Compound & Symmetry & Case & Functional & Result & experimental value \\
\hline
Ba$_2$Rh & P$\bar{3}$m1 & neutral H$_\text{i}$ defect, 36-atom cell & r2SCAN & largest shift of a host atom 0.962 Å & - \\
Ba$_2$CaCu$_2$ZnO$_6$(101) slab & P4/mmm & 11.0 Å film & PBEsol & density of states within about 0.2 eV of the Fermi level 0.238 states/eV per atom & - \\
Pd3Au & I4/mmm & (100) surface, 5.9 Å film & HSE06 & density of states within about 0.2 eV of the Fermi level 0.799 states/eV per atom & - \\
ZrNi$_2$Si$_2$ & I4/mmm & Li$_\text{Ni}$ defect, 1 in 10 & PBEsol & density of states within about 0.4 eV of the Fermi level 0.530 states/eV per atom & - \\
Sc2Si3 & Fdd2 & (100) surface, 6.7 Å film & PBEsol & work function 3.67 eV & - \\
Co$_3$Pd & P$\bar{6}$m2 & - & r2SCAN & magnetic moment 1.43 μB per atom & - \\
ScZr2Zn5 & I4/mmm & - & HSE06 & computed band gap 0.00 eV & - \\
In$_2$V$_2$O$_7$(110) slab & C2/m & 15.4 Å film & PBEsol & ionization energy 5.65 eV & - \\
chromium aluminum carbide MAX phase & P6$_3$/mmc & Ta$_\text{Cr}$ defect, 1 in 16 & PBEsol & density of states within about 0.4 eV of the Fermi level 0.789 states/eV per atom; spin polarisation near the Fermi level 2.63 %; net spin moment of the cell 3.169 μB; largest spin moment on one atom 0.486 μB & - \\
SrMgSn & Pnma & (100) surface, 4.0 Å film & LDA & work function 3.34 eV & - \\
Zr$_3$As$_2$ & - & (001) thin film, about 10 Å thick & HSEsol & density of states within about 0.2 eV of the Fermi level 0.506 states/eV per atom & - \\
LiBa$_5$Nb$_4$O$_{15}$ & R$\bar{3}$m & F$_\text{O}$ defect (site 1 of 3), 1 in 15 & r2SCAN & density of states within about 0.4 eV of the Fermi level 0.203 states/eV per atom & - \\
Ta$_3$Si(100) slab & I$\bar{4}$ & 10.2 Å film & r2SCAN+SOC & computed band gap 0.00 eV & bulk Ta3Si (A15, Pm-3n): band gap 0 eV (a metal, no gap) \\
Pt4S4Se3Te & Pm & neutral Pt vacancy (site 3 of 4), 24-atom cell & HSE06+D3(BJ) & density of states within about 0.4 eV of the Fermi level 0.137 states/eV per atom & - \\
LaScIn & P4/nmm & Sn substituting for In, 1 in 8 & r2SCAN & density of states within about 0.4 eV of the Fermi level 1.272 states/eV per atom & - \\
ScSnF$_5$ & C2/c & neutral Va$_\text{F}$ defect (next to 1 Sc and 1 Sn), 28-atom cell & MS1 & net spin moment of the cell 1 μB; largest spin moment on one atom 0.345 μB & - \\